DFT results

Formula & Symmetry & System & Method & Remark & Result \\
\hline
amorphous oxide with a metal composition of In:Ga:Zn = 1:1:2 & - & 17 O atoms (those within 4 Å of the defect) at an O vacancy holding one H (charge -1; as H on metal; the missing O was bonded to 1 In, 1 Ga and 2 Zn; nearest metals In at 1.7 Å, In at 2.1 Å, Zn at 2.2 Å, Ga at 2.7 Å and Zn at 3.2 Å) & r2SCAN & not checked against measurements; a learned potential made the glass; metals trap two of the electrons, and in HSE06 such forms are almost never as stable as charge +1; includes a lasting rearrangement of the glass; without the cell's charged background, about 0.2 eV higher per unit of positive charge & mean initial-state O 1s binding-energy shift (relative to the same atoms without the defect) -0.04 eV \\
reaction in which H$_2$O$_2$ in water oxidizes the germanium–silicon bond of the SiGe model cluster GeH(SiH$_3$)$_2$-SiH$_3$ & - & microsolvated by 3 additional H2O, etchant at 1 M, multistep oxidative route, not the lowest identified & ωB97M-V/SMD//B3LYP-D4 & this method missed its lab check; ωB97M-V's barriers for Ge and SiGe are far above those from measured etch rates & Gibbs energy barrier at 25 °C (largest rise from the reactants or any minimum reached first) 134.2 kJ/mol \\
fluorinated α-Al$_2$O$_3$ (0001) surface with an F coverage of 15.3 nm⁻² & - & reaction Al* + 3 F* + NH3(g) → Al vacancy + AlF3(NH3)(g) at a top Al atom (originally bonded to 3 O and 3 F), 1.37 nm² supercell & HSE06-D3(BJ)//r2SCAN+rVV10 & not checked against measurements & overall reaction energy per atom removed 2.79 eV \\
gas-phase reaction Rh(MeCp)(CO)2 + H2 → RhH(CO)2 + MeCpH & - & - & PBE0-D3(BJ) & not checked against measurements; the saddle lies below the separated products; oxidative addition wasn't searched & activation enthalpy at 298 K (one step, from separated reactants) 133.4 kJ/mol; activation entropy at 298 K and 1 bar (one step, from separated reactants) -108 J/(mol K) \\
perovskite SrTiO3 with 1 Hf for Ti in 4 formula units & - & (001) film clamped to the lattice of LaNiO3, space group P4, pseudocubic axes a ≤ b & r2SCAN+rVV10 & this method missed its lab check; for one orientation of the dopants; the cell is polar, so this may be a frozen ferroelectric's response; r2SCAN+rVV10 missed a lab check of how strain shifts anatase's soft mode; omits the quantum motion that keeps real SrTiO3 non-polar & soft-mode frequency along a 200 cm-1; soft-mode frequency along b 200 cm-1; soft-mode frequency along c 130 cm-1; soft-mode share of the ionic permittivity along a 0.59; soft-mode share of the ionic permittivity along b 0.59; soft-mode share of the ionic permittivity along c 0.16 \\
amorphous In-Ga-Zn oxide (In:Ga:Zn = 2:1:2) & - & O atom (neighbours Zn at 1.95 Å (which has 4 O), In at 2.06 Å (5 O), In at 2.16 Å (5 O), In at 2.64 Å (6 O)), defect-free, quenched sample 4, 1 eV broadening, energy scale calibrated to ZnO's measured peak & LAK with a full core hole on r2SCAN geometries & not checked against measurements; a learned potential made the glass & peak cross-section of the O K-edge absorption (1st of 3 peaks) 0.94 Mb; peak cross-section of the O K-edge absorption (2nd of 3 peaks) 0.71 Mb; peak cross-section of the O K-edge absorption (3rd of 3 peaks) 0.72 Mb \\
bare anatase TiO2(101) & - & C atom (bonded to H and 2 O) of intact adsorbed HCOOH, coverage 0.86 per nm² & PBEsol ΔSCF on r2SCAN+rVV10 geometries & not checked against measurements; less sure, as electrons probably drifted into a level that the hole pulls down & core-level C 1s binding-energy shift (relative to C bonded to H and 2 O in gaseous HCOOH) -0.92 eV \\
a Ge vacancy near the interface of pseudomorphic Si0.75Ge0.25 on Si(001) & - & 3.4 Å into the Si0.75Ge0.25 from interface 1, at a site bonded to 2 Ge + 2 Si & HSE06 & one site in one model; one charge is only metastable; includes a wider rearrangement of the stack; this method missed its lab check; includes rebonding & vertical level above valence band of Si0.75Ge0.25 (charge +1 to 0) 0.10 eV; relaxation energy after the vertical transition (charge +1 to 0) 0.39 eV; mass-weighted displacement ΔQ between the charge states (+1/0) 24.8 amu^½ Å \\
H* on Si-terminated IrSi(011) & - & axes b < a < c, 1.3 H atoms/nm², most stable site & rev-vdW-DF2 & - & largest displacement of a host atom 0.18 Å; strain energy of the host lattice 0.16 eV \\
GeSi3 & P-4m2 & Cd on Si's site, an ordered alloy, on the 2g site with 2 Si + 2 Ge neighbours at a mean 2.38 Å, in the growth that favours it most, with chemical potentials relative to the elements of 0 eV for Cd and 0 eV for Si & r2SCAN with HSE06 band edges & not checked against measurements & formation energy with Fermi level at valence band top (charge -1) 2.76 eV; formation energy with Fermi level at valence band top (charge -2) 3.58 eV; formation energy with Fermi level in mid gap 2.30 eV \\
Sr:ZrO$_2$ in the antipolar Pbca phase, 9.38 cation% Sr, with compensating V_O on 4.69% of O sites & - & zero pressure, one Zr$_{29}$Sr$_3$O$_{61}$ SQS & r2SCAN & not checked against measurements & shortest edge of the pseudocubic cell 5.083 Å; middle edge of the pseudocubic cell 5.188 Å; longest edge of the pseudocubic cell 5.305 Å \\
hexagonal gallium(III) nitride & - & complex formed by lithium on the gallium site and hydrogen at an interstitial site, total spin moment of 1 μB in the 0 charge state and 0 μB in the -1 charge state & r2SCAN & such energies were too low in their lab check & vertical emission energy if radiative (electron capture at charge 0) 1.93 eV; vertical photoionization energy (hole release from charge 0) 0.44 eV \\
amorphous oxide with a metal composition of In:Ga:Zn = 5:1:6 & - & Zn atom (bonded to 4 O at 1.95 to 2.10 Å), non-defective cell, melt-quench realization 2 & r2SCAN & such values missed their lab check; a learned potential made the glass & quadrupole coupling C_Q of ⁶⁷Zn -21.5 MHz; field-gradient asymmetry η 0.25 \\
adlayer of SiF on Si-terminated TiSi$_2$(111) in the C54 phase & - & supercell area of 1.36 nm² & r2SCAN+rVV10//rev-vdW-DF2 & not checked against measurements; the surface itself rearranges & mean formation energy per adsorbate (11.7 per nm², against HF(g), SiH4(g) and H2(g)) -1.29 eV \\
clean (110)-oriented NiAl surface & - & C atom (in a molecule with no bond to the surface; bonded to 2 H and 2 C; one of 2 alike) of intact adsorbed Ru(EtCp)2, 1.08 nm⁻² coverage & r2SCAN ΔSCF on r2SCAN+rVV10 geometries & not checked against measurements; the hole is probably overscreened in this small cell & core-level C 1s binding-energy shift (relative to C bonded to 2 H and 2 C in gaseous Ru(EtCp)2, after adding the adsorbate-free surface's work function) -0.37 eV; final-state (screening) part of the C 1s shift (relative to C bonded to 2 H and 2 C in gaseous Ru(EtCp)2, after adding the adsorbate-free surface's work function) -0.89 eV \\
gaseous YCl(SMe) & - & name: chloro(methanethiolato)yttrium & ωB97M-V//ωB97X-D3(BJ) & not checked against measurements & adiabatic ionization energy 6.10 eV \\
Ti(CH3C(CH2)CH3)(CH3)Cl2 adsorbed on Al-terminated γ-TiAl(110) & - & - & rev-vdW-DF2 & some starts fell apart, so it may be short-lived & longest Ti-Cl bond length within the adsorbate 2.50 Å \\
Al(CH$_3$CH(CH$_2$)CH$_3$)3Cl* → Al(CH$_3$CH(CH$_2$)CH$_3$)3* + Cl* on the Al/Co-terminated CoAl(110) surface & - & - & optB88-vdW//rev-vdW-DF2 & this method puts whole depositions too far uphill & reaction energy (each species adsorbed separately) -0.35 eV \\
amorphous InGaZnO4 (cooled at 270 K/ps) & - & Ga atom (bonded to 4 O at 1.87 to 1.92 Å), defect-free, quenched sample 2 & r2SCAN & such values missed their lab check; a learned potential made the glass & quadrupole coupling C_Q of ⁷¹Ga 12.5 MHz; field-gradient asymmetry η 0.62 \\
cassiterite (stannic oxide) & - & iron on the tin site, isotropic average, +1 charge state, 3 unpaired spins, electron-phonon scattering not included & r2SCAN + T-matrix and Boltzmann transport & this method missed its lab check on dopants that give free carriers; the defect's scattering is probably a little low; leaves out scattering by the defect's spin or reorientation; the change in the bonds probably reaches beyond the atoms calculated & lattice thermal conductivity at 300 K (1e17 defects/cm³) 47.1 W/(m K); lattice thermal conductivity at 300 K (1e18 defects/cm³) 47.0 W/(m K); lattice thermal conductivity at 300 K (1e19 defects/cm³) 45.8 W/(m K); lattice thermal conductivity at 300 K (1e20 defects/cm³) 37.9 W/(m K); lattice thermal conductivity at 300 K (1e21 defects/cm³) 20.4 W/(m K) \\
SiH(NMe2)3 adsorbed on TiN(111), with a full layer of O in the places of the next N, and H on one O in three & - & molecular adsorption, coverage 1.08 nm⁻² & r2SCAN+rVV10 & an idealized termination & deformation energy of the surface 0.17 eV; deformation energy of the adsorbate 0.23 eV; interaction energy of the deformed adsorbate and surface -1.50 eV; nonlocal dispersion term of the adsorption energy -0.66 eV \\
WCl$_2$ adsorbed on the Si-terminated (112) surface of tetragonal WSi$_2$ & - & - & rev-vdW-DF2 & - & net Bader charge on the adsorbate -0.63 e; work function change on adsorption (one adsorbate per 1.24 nm²) 0.43 eV; highest harmonic wavenumber of the adsorbate 339 cm-1 \\
isolated neutral B–Zr atom pair & - & lowest state found, impact parameter b = 0, vs. E$_{cm}$ & scalar-relativistic PBE0 & not checked against measurements & distance of closest approach (at 1 eV) 1.459 Å; distance of closest approach (at 3 eV) 1.381 Å; distance of closest approach (at 10 eV) 1.224 Å; distance of closest approach (at 30 eV) 1.030 Å; distance of closest approach (at 100 eV) 0.796 Å; distance of closest approach (at 300 eV) 0.576 Å \\
4H-SiC & P63mc & P on Si's site next to interstitial H, 4H polytype, charge 0, on the Si site with 4 C at 1.89 to 1.90 Å & r2SCAN & - & Bader charge of Si (mean over 2 atoms 3.3 Å from the defect's centre) 2.75 e; Bader charge of Si (one atom 3.4 Å from the defect's centre) 2.73 e; Bader charge of C (one atom 4.1 Å from the defect's centre) -2.73 e \\
amorphous In-Ga-Zn oxide (In:Ga:Zn = 3:2:1) & - & O atom (bonded to 3 In and 1 Zn at 2.07 to 2.44 Å), defect-free, quenched sample 2 & HSE06 on r2SCAN geometries & such values missed their lab check; a learned potential made the glass & quadrupole coupling C_Q of ¹⁷O 3.11 MHz \\
dissociation of adsorbed Zn(C$_2$H$_5$) into adsorbed Zn and C$_2$H$_5$ on the Ir(111) surface & - & - & r2SCAN+rVV10//rev-vdW-DF2 & the same calculation in rev-vdW-DF2 missed its lab check; no saddle, as the path falls straight to the products & energy of the proposed path's top above the adsorbed reactant 0.11 eV \\
the aqueous cleavage of the Si-N bond of Si(NH2)3-NHSiH3 (a cluster model of silicon nitride) by H2SO4 & - & 3 further explicit waters, etchant at 1 mol/L, its parts already together, associative path & LC-ωPBE-D3(BJ)/SMD//B3LYP-D4 & this method missed its lab check; the change with temperature is unreliable; probably overstates the barrier, as another protonated group would leave first; ωB97M-V's Si-N barriers are far below those from measured etch rates & log10 of the Eyring rate per bond in s⁻¹ (80 °C, 1 mol/L of preassociated etchant) 3.6; log10 of the Eyring rate per bond in s⁻¹ (160 °C, 1 mol/L of preassociated etchant) 5.4 \\
coherent, periodic (001) multilayer of perovskite-phase SrTiO$_3$ and BaZrO$_3$ & - & 2 and 2 cation planes in turn, stress-free, space group Pc, pseudocubic axes a ≤ b & PBEsol on r2SCAN+rVV10 geometries & not checked against measurements & mean Born effective charge of O along a -2.80 e; mean Born effective charge of O along b -2.80 e; mean Born effective charge of O along c -2.97 e \\
Ni$_2$HfSb & P6$_3$/mmc, no. 194 & r2SCAN-relaxed structure & r2SCAN+SOC + Boltzmann transport with a constant relaxation time & the same calculation in r2SCAN missed its lab check on Hall coefficients for a constant mean free path; so anisotropic that a polycrystal's value can lie far from the mean & ordinary weak-field Hall coefficient at 295 K (negative if electron-like) (field along a) 4.31 ×10⁻¹⁰ m³/C; ordinary weak-field Hall coefficient at 295 K (negative if electron-like) (field along c) 8.28 ×10⁻¹⁰ m³/C; ordinary weak-field Hall coefficient at 295 K (negative if electron-like) (averaged over directions) 5.63 ×10⁻¹⁰ m³/C \\
Ga-Zn-O in the amorphous phase (Ga:Zn at. ratio 1:5) & - & O atom (bonded to 4 Zn; 2.61 Å from the defect) at an O vacancy (charge 0; the missing O was bonded to 4 Zn; nearest metals Zn at 1.5 Å, Zn at 1.6 Å, Zn at 2.3 Å, Zn at 2.4 Å and Zn at 3.6 Å) & r2SCAN & not checked against measurements; a learned potential made the glass; with the core hole its sign may differ & initial-state O 1s binding-energy shift (relative to its element's mean in the defect-free film) 0.20 eV; initial-state O 1s binding-energy shift (relative to the same atom without the defect) -0.14 eV \\
L12-ordered CuAu$_3$ & - & r2SCAN-relaxed structure & r2SCAN+SOC & - & product ρλ of resistivity and mean free path (constant mean free path) 11.1 ×10⁻¹⁶ Ω m² \\
Li:ZrO$_2$ in the antipolar Pbca phase, 6.25 cation% Li, with compensating V_O on 4.69% of O sites & - & zero pressure, one Zr$_{30}$Li$_2$O$_{61}$ SQS & r2SCAN+rVV10 & - & effective coordination number of Li 4.3; mean bond length of Li 2.070 Å; effective coordination number of Zr 6.5; mean bond length of Zr 2.137 Å; effective coordination number of O 3.4; mean bond length of O 2.135 Å \\